HSE predicts that cubic Cu3Hf3N (Fd-3m, cubic) has a calculated energy band gap of 0.00 eV.

HSE predicts that rhombohedral Ag3NSeO3 (R3c, rhombohedral) has a calculated energy band gap of 1.82 eV.

HSE predicts that monoclinic Ag7InP8O28 (C2, monoclinic) has a calculated energy band gap of 0.28 eV.

HSE predicts that ZrSe3 (P21/m) has a calculated energy band gap of 0.55 eV. Measurements on ZrSe3 (P21/m) find an optical gap of 1.25 eV (ZrSe3 type).